First-principles data

non-crystalline InGaZnO4, Zn atom (neighbours O at 1.94, 1.99 and 2.12 Å; H at 1.54 Å; nearest metal Zn at 3.05 Å; 1.54 Å from the defect) at an O vacancy holding one H (charge -1; as H on metal; the missing O was bonded to 2 Ga and 2 Zn; nearest metals Zn at 2.0 Å, Ga at 2.0 Å, Zn at 2.0 Å, Ga at 2.4 Å and Zn at 3.3 Å) | HSE06 ΔSCF on r²SCAN geometries (remark: not checked against measurements; a learned potential made the glass; metals trap two of the electrons, and in HSE06 such forms are almost never as stable as charge +1; without the cell's charged background, about 0.2 eV higher per unit of positive charge) | Zn 2p core-level shift (CLS) from the mean Zn binding energy in the pristine film: -0.02 eV
Cu at the coincidence interface of Ru(0001) with β-Si3N4(0001), substituting for Ru 1.1 Å from the interface plane, one solute atom per 1.58 nm², matched at 25:3 surface cells, rotated by 30°, Si3N4 strained by 2.6% and 2.6% | r²SCAN (remark: not checked against measurements; an idealized interface, with no sites tried inside the Si3N4) | segregation energy from substitutional solution in bulk ruthenium (negative when the solute is bound): -0.47 eV